Simulation summary

the bismuth niobium oxide Bi5Nb3O15 (Pnc2) was studied in r2SCAN and r2SCAN+rVV10 (remark: has imaginary modes), where its ion-clamped dielectric constant equals 5.60, its refractive index equals 2.37, its birefringence δ equals 0.120, its sub-bandgap reflectance equals 0.165, its electronic part of the polarisability (α_el) equals 46.8 Å³ per formula unit and its highest polar LO phonon frequency equals 925 cm-1.
La2MnCuAs2O2 (P-4m2) (at 600 K) was studied in DFT (r2SCAN), where its phonon frequency below which 50% of the heat is carried for a grain size of 100 nm equals 73 cm-1 and its phonon frequency below which 90% of the heat is carried for a grain size of 100 nm equals 365 cm-1.
Sc2Se2S (C2/m) was studied in HSE06 with spin–orbit coupling, where its ratio of electrical conductivity to relaxation time at 900 K without doping equals 0.0013 ×10¹⁸ per Ω m s.
Within HSE06 with spin–orbit coupling, electrons in Na2LiAlP2 (Cmce) is found to have a Seebeck coefficient S at T = 900 K and doping concentration 1e+18 cm⁻³ of -679 μV/K, a Seebeck coefficient S at T = 900 K and doping concentration 1e+19 cm⁻³ of -481 μV/K, a Seebeck coefficient S at T = 900 K and doping concentration 1e+20 cm⁻³ of -285 μV/K and a Seebeck coefficient S at T = 900 K and doping concentration 1e+21 cm⁻³ of -114 μV/K.
BaSiO3 (C2/c) was studied in DFT (r2SCAN), where its largest phonon frequency in the Brillouin zone equals 1118 cm-1, its first moment of the normalized phonon density of states equals 418 cm-1, its θ_D (from mean phonon frequency) equals 802 K, its maximum phonon gap equals 168 cm-1, its zero-point energy equals 77.7 meV/atom and its gravimetric heat capacity at constant volume (298 K) equals 0.414 J/(g K).
Within DFT (r2SCAN), Sr3CaIr2O9 (P21/c) is found to have a first moment of the normalized phonon density of states of 309 cm-1, a θ_D (from mean phonon frequency) of 592 K, a maximum phonon gap of 105 cm-1, a zero-point energy of 57.4 meV/atom and a gravimetric heat capacity at constant volume (298 K) of 0.364 J/(g K).
the tin germanide SnGe3 (P-4m2) was studied in DFT (r2SCAN), where its mean linear thermal expansivity at 1000 K equals 7.6 ppm/°C and its mean linear thermal expansivity at 1300 K equals 7.7 ppm/°C.
Within r2SCAN with spin–orbit coupling, electrons in BaUSi2O8 (Cmcm) (remark: The electrons are so heavy that they may hop rather than move in bands, which the calculation assumes) is found to have a Seebeck coefficient S at T = 900 K and doping concentration 1e+18 cm⁻³ of -908 μV/K, a Seebeck coefficient S at T = 900 K and doping concentration 1e+19 cm⁻³ of -710 μV/K, a Seebeck coefficient S at T = 900 K and doping concentration 1e+20 cm⁻³ of -512 μV/K and a Seebeck coefficient S at T = 900 K and doping concentration 1e+21 cm⁻³ of -319 μV/K.
Within DFT (r2SCAN), Ba3ZnB5O10(PO4) (Pmn2_1) is found to have a NN B–O separation of 1.34 Å, a NN P–O separation of 1.54 Å, a NN Zn–O separation of 1.94 Å and a NN Ba–O separation of 2.58 Å.
Within r2SCAN+U and HSE06, the nickel platinum fluoride NiPtF6 (P-31c) is found to have an ε(0) of 4.7.
Ni2AuGe4 (R-3m) was studied in PBEsol with spin–orbit coupling, where its resistivity temperature coefficient α at room temperature equals 0.35 % per K, its electrical resistivity at 77 K equals 2.5 μΩ·cm, its resistivity of a 8 nm nanowire along the most favorable of the three axes at room temperature equals 22 μΩ·cm, its current-weighted MFP at room temperature equals 9.3 nm, its Drude relaxation time at room temperature equals 11 fs and its κ_el at room temperature from the Wiedemann–Franz relation equals 53 W/mK.
Within HSE06 with spin–orbit coupling, the niobium nickel telluride NbNiTe5 (Cmcm) is found to have an intrinsic electrical conductivity in the c direction divided by the relaxation time at room temperature of 140 ×10¹⁸ per Ω m s, an intrinsic electrical conductivity in the c direction divided by the relaxation time at 600 K of 130 ×10¹⁸ per Ω m s and an intrinsic electrical conductivity in the c direction divided by the relaxation time at 900 K of 130 ×10¹⁸ per Ω m s.
Within r2SCAN with spin–orbit coupling, conduction-band electrons in barium thorium bromide BaThBr6 (Pmma) (remark: The electrons are so heavy that they may hop rather than move in bands, which the calculation assumes) is found to have a Seebeck coefficient S at T = 600 K and doping concentration 1e+18 cm⁻³ of -781 μV/K, a Seebeck coefficient S at T = 600 K and doping concentration 1e+19 cm⁻³ of -583 μV/K, a Seebeck coefficient S at T = 600 K and doping concentration 1e+20 cm⁻³ of -385 μV/K and a Seebeck coefficient S at T = 600 K and doping concentration 1e+21 cm⁻³ of -187 μV/K.
Within DFT (r2SCAN), Na2ZnSi3O8 (P21) is found to have a highest polar LO phonon frequency of 1167 cm-1.
Within HSE06 with spin–orbit coupling, hole transport in intermetallic SrCaZnBi2 (Cmc2_1) is found to have a Seebeck coefficient S at T = 600 K and doping concentration 1e+18 cm⁻³ of -18 μV/K, a Seebeck coefficient S at T = 600 K and doping concentration 1e+19 cm⁻³ of -5 μV/K and a Seebeck coefficient S at T = 600 K and doping concentration 1e+20 cm⁻³ of 71 μV/K.
Hole transport in lead titanium oxide Pb4TiO6 (Cc) was studied in HSE06 with spin–orbit coupling, where its Seebeck coefficient S at T = 900 K and doping concentration 1e+18 cm⁻³ equals 749 μV/K, its Seebeck coefficient S at T = 900 K and doping concentration 1e+19 cm⁻³ equals 550 μV/K, its Seebeck coefficient S at T = 900 K and doping concentration 1e+20 cm⁻³ equals 352 μV/K and its Seebeck coefficient S at T = 900 K and doping concentration 1e+21 cm⁻³ equals 152 μV/K.